## P42/mnm ZnSb2O6(100) on P41212 TeO2(101)
r2SCAN+rVV10 results
interface separation energy: 0.75 J m⁻²
shortest nearest-neighbor distance across the interface: 1.98 angstrom
interface dipole: 0.79 eV

## nickel monoaluminide (110)/wurtzite-type aluminum nitride (10−10) interface
r2SCAN+rVV10 results
remark: this method failed its lab check
work of interfacial separation per unit area: 2.22 J m⁻²
W_ad (capped at 2γ_metal): 2.22 J m⁻²
contact angle θ: 84 °